First-principles data

Q: What does CCSD(T) with a fixed core hole on r2SCAN+rVV10 geometries give for an O atom (bonded to O; one of 2 alike) of gaseous ozone (O3) (isolated molecule) (remark: less sure, as its T1 diagnostic is high)?
A: The core-level O 1s binding-energy shift (relative to O bonded to 2 H in gaseous H2O) is 1.82 eV.

Task: estimate the LDA result for monoclinic (P21/c) Hf0.5Zr0.5O2 with Na on 6.25% of the cation sites and compensating vacancies on 4.69% of the O sites (stress-free, one quasi-random Hf15Zr15Na2O61 cell) (remark: not checked against measurements).
Answer: mean optical permittivity 4.91

Task: estimate the PBEsol on r2SCAN geometries result for Ga replacing Ni (Ga_Ni) in nickel disilicide in Fm-3m, no. 225 (element-rich limits at μi = μi(pure element) or where a vacancy formation energy reaches zero, other compounds neglected) (remark: not checked against measurements).
Answer: solution energy (Ni-rich, Ga from bulk Ga) 3.44 eV and solution energy (Si-rich, Ga from bulk Ga) 2.09 eV

Q: What does r2SCAN give for W on Si's site in 3C-SiC in F-43m (charge +1, 1 unpaired electron) (remark: the force constants are rough)?
A: The on-site force constant of W (softest direction) is 26.0 eV/Å², the on-site force constant of W (intermediate direction) is 26.0 eV/Å² and the on-site force constant of W (stiffest direction) is 39.9 eV/Å².

Q: What does r2SCAN give for a free-standing (111) slab, 1.19 nm thick, of metallic silver in Fm-3m, no. 225 (5-atomic-layer slab, ordered N adsorption on the top side at a coverage of 6.9 × 10¹⁴ atoms/cm², conduction along [1-21] at 300 K) (remark: not checked against measurements; magnetic here, unlike the bulk, perhaps spuriously; functionals differ widely on its moments; the adsorbed layer is unstable against desorbing as molecules)?
A: The ballistic conductance per width is 9.31 G₀/nm, the ballistic conductance per cross-sectional area is 0.609 ×10¹⁵ S/m², the ratio to the bulk's ballistic conductance per area is 0.701, the ratio to the bulk's conductivity (at the same constant relaxation time) is 0.452, the share of the ballistic conductance in the majority spin channel is 47 % and the ratio to the clean film's ballistic conductance (along the same crystal direction) is 0.699.

Q: What does LAK on r2SCAN geometries give for an O atom (bonded to 3 In; 2.84 Å from the defect) at an O vacancy holding one H (charge -1; as H on metal; the missing O was bonded to 1 In and 2 Ga; nearest metals Ga at 2.0 Å, Ga at 2.2 Å, In at 2.3 Å, In at 2.8 Å and In at 3.5 Å) in amorphous In-Ga oxide (In:Ga = 1:1) (remark: such values missed their lab check; a learned potential made the glass; metals trap two of the electrons, and in HSE06 such forms are almost never as stable as charge +1; includes a lasting rearrangement of the glass)?
A: The quadrupole coupling C_Q of ¹⁷O is 5.25 MHz.

Q: What does HSE06 on r2SCAN geometries give for an O atom (bonded to 3 In and 1 Zn; 2.87 Å from the defect) at an O vacancy with one H 2.4 Å away (charge -1; as H on metal; the missing O was bonded to 2 In, 1 Ga and 1 Zn; the metals nearest to the vacant site are In at 1.5 Å, In at 1.8 Å, Zn at 2.6 Å, Ga at 2.9 Å and Zn at 3.7 Å) in amorphous InGaZnO_x (In/Ga/Zn molar ratio 5/1/3) (remark: such values missed their lab check; a learned potential made the glass; it may ionize in a larger cell; metals trap two of the electrons, and in HSE06 such forms are almost never as stable as charge +1)?
A: The quadrupole coupling C_Q of ¹⁷O is -2.30 MHz.

Task: estimate the r2SCAN result for an O atom (bonded to 2 In and 2 Zn; 3.42 Å from the defect) at an O vacancy holding two H (charge 0; as two H on metals; the missing O was bonded to 3 In and 1 Zn; nearest metals In at 2.0 Å, Zn at 2.1 Å, In at 2.2 Å, In at 2.3 Å and Zn at 3.6 Å) in amorphous InGaZnO_x (In/Ga/Zn molar ratio 2/1/2) (remark: not checked against measurements; a learned potential made the glass; with the core hole its sign may differ).
Answer: initial-state O 1s binding-energy shift (relative to its element's mean in the defect-free film) -0.05 eV and initial-state O 1s binding-energy shift (relative to the same atom without the defect) -0.13 eV

Q: What does r2SCAN+rVV10 on rev-vdW-DF2 geometries give for an ordered monolayer of the amine C4H11N (R-NH2 → RNH2*, R = butyl) on bare hexagonal La2O3(0001) (coverage 2.99 molecules nm⁻², 2 per surface cell) (remark: this kind of calculation missed its lab check; such changes were mostly too negative)?
A: The change in work function on coating (the step in the vacuum level, with no band bending) is -1.15 eV.

Q: What does PW6B95-D3(BJ)//ωB97X-D3(BJ) give for the product complex of the gas-phase protolysis WF6 + CH3C(O)OH → W(CH3C(O)O)F5 + HF (singlet) (remark: not checked against measurements)?
A: The enthalpy at 298 K relative to the separated reactants is 15.6 kJ/mol.

Q: What does ωB97M-V/C-PCM//B3LYP-D4 give for aqueous-phase scission of the scandium–oxygen bond in ScCl2(H2O)-OSc(OH)2(H2O) (a molecular model for Sc2O3) by the HF2⁻ ion (3 additional explicit waters, etchant concentration 1 mol/L, via initial coordination of the entering group to the metal) (remark: this method missed its lab check; includes the metal's uptake of water; the metal may hold too few waters; forms with a further bridge, which can be much lower, were left out)?
A: The Gibbs energy of the reactant complex relative to the separated reactants (25 °C) is -144.8 kJ/mol, the Gibbs energy of the first transition state relative to the separated reactants (Sc-F forms, 25 °C) is -120.7 kJ/mol, the Gibbs energy of the first intermediate relative to the separated reactants (with the bond whole and a new group other than water on the metal, 25 °C) is -194.3 kJ/mol, the Gibbs energy of the second transition state relative to the separated reactants (Sc-F forms, 25 °C) is -152.4 kJ/mol, the Gibbs energy of the second intermediate relative to the separated reactants (with the bond whole and a new group other than water on the metal, 25 °C) is -219.5 kJ/mol and the Gibbs energy of the third transition state relative to the separated reactants (2 H transfers, 25 °C) is -169.1 kJ/mol.

Task: estimate the r2SCAN result for a defect pair of Cu at an interstitial site and Ca replacing Hf (Cu_i–Ca_Hf) in monoclinic hafnium(IV) oxide (charge +1, atom: Ca with 7 O at 2.20 to 2.38 Å and 1 Cu at 2.56 Å, part of the defect).
Answer: Bader charge of Ca (ground state) 1.53 e